Calculated properties

Calculations on a single gas-phase pair of neutral S and Zn atoms (CM-frame energies, classical scattering off the repulsive wall of the lowest electronic state found) with scalar-relativistic PBE0 (remark: not checked against measurements) yield a momentum-transfer cross section at 100 eV of 3.05 Å², a momentum-transfer cross section at 300 eV of 1.81 Å², a momentum-transfer cross section at 1000 eV of 0.958 Å² and a momentum-transfer cross section at 3000 eV of 0.452 Å².
With HSE06 hybrid DFT, we obtain for the Pt(Hf) defect in HfZrO4 (space group Pc) (spin-polarized, total moment 1 μB at charge state -5 and 0 μB at charge state -6) (remark: it has rearranged away from the named sites; one charge is never the lowest (negative U); an unsure charge correction; such energies were too low in their lab check) a vertical luminescence energy for conduction-band electron capture, initial defect charge -5 of 0.37 eV and a vertical photoionization energy for electron emission from charge state -6 of 2.43 eV.
With GGA-PBEsol, we obtain for the O(i) defect in zincblende InP (space group F-43m) (zero net charge) (remark: rough, as an atom is too loosely held to be harmonic) a spring constant for stretching between oxygen and the closest phosphorus atom of 28.6 eV/Å², a spring constant for stretching between oxygen and the closest indium atom of 9.9 eV/Å², a k_stretch(O–In) for the 2nd closest In atom to O of 0.4 eV/Å², a k_stretch(O–P) for the 2nd closest P atom to O of 1.0 eV/Å² and an O–P bond-stretching force constant k (3rd closest P atom) of 1.1 eV/Å².
Calculations on gaseous BCl3(SMe2) (name: trichloro(dimethyl sulfide)boron) with binary-encounter-Bethe (BEB) theory on Hartree-Fock orbitals with an ωB97M-V threshold (remark: not checked against measurements) yield a maximum total EI cross section of 20.0 Å² and a peak position of the electron-impact ionization cross section of 71 eV.
With r2SCAN+rVV10, we obtain for a surface O atom (bonded to Si, and to Si of the adsorbate; 0.1 Å above the adsorbate-free surface's top heavy atom) beside the adsorbed product of the step O-SiMe2(NMe2)* + H2O → O-SiMe2(OH)* + HNMe2 (earlier: SiMe2(NMe2)2 binds at O-H and loses NMe2 as HNMe2) on (101) surface of α-cristobalite SiO2 with a single-silanol density of 4.9 nm⁻² (at a coverage of 0.61/nm²) (remark: the product may have lower forms) a r(O-Si) of 1.59 angstrom and a d(O–Si_ads) of 1.63 angstrom.
Calculations on dissociation of adsorbed SiBrI3 into SiI3* and Br* on Si-terminated NbSi2(10-12) with r2SCAN+rVV10//rev-vdW-DF2 (remark: not checked against measurements) yield a reaction energy with each species adsorbed separately of -1.59 eV.
With LAK on r2SCAN geometries, we obtain for an In atom (bonded to 6 O; to 5 O without the defect; 3.95 Å from the defect) at interstitial H (charge -1; as H on metal; nearest metals Ga at 1.6 Å, Zn at 2.3 Å, Zn at 2.5 Å, In at 3.1 Å and Ga at 3.1 Å) in amorphous InGaZnO4 (cooled at 270 K/ps) (remark: such values missed their lab check, which had only other elements; a learned potential made the glass; usually not the lowest form at this charge) a ¹¹⁵In NQCC (C_Q) of -210 MHz.
With rev-vdW-DF2, we obtain for an ordered monolayer of the carboxylic acid C13H10O2 (R-COOH → RCOO* + H*, R = biphenyl-4-yl, H* on a surface anion) on alpha-phase Al2O3 with a clean exposed (0001) plane (2-molecule cell, 5.11 molecules/nm²) (remark: this kind of calculation missed its lab check) a monolayer thickness (top atom of the uncoated surface to top atom of the molecules, excluding H) of 11.5 angstrom.